{"compound": "Mg3CdSb8", "space_group": "C222", "method": "r²SCAN+rVV10", "computed band gap [eV]": 1.08}
{"compound": "Li2CdZn2Ge3P4S4", "space_group": "P-4", "method": "hybrid DFT (HSE06)", "computed band gap [eV]": 2.20}
{"compound": "CdGaAsS", "space_group": "Pmm2", "method": "TASK", "computed band gap [eV]": 1.63}
{"compound": "Rb2ZrAs2", "space_group": "P-4m2", "method": "hybrid DFT (HSE06)", "computed band gap [eV]": 1.17}
{"compound": "CoRh3O6", "space_group": "R3", "method": "hybrid DFT (HSE06)", "computed band gap [eV]": 2.46}
{"compound": "La2Pd10PtGa3Th4O10", "space_group": "Cmcm", "method": "DFT (r2SCAN)", "computed band gap [eV]": 0.00}
{"compound": "Ba2TiTaO6", "space_group": "Fm-3m", "method": "DFT (PBEsol)", "computed band gap [eV]": 0.00}
{"compound": "Ba6N2Se3", "space_group": "R-3c", "method": "hybrid DFT (HSE06)", "computed band gap [eV]": 2.58}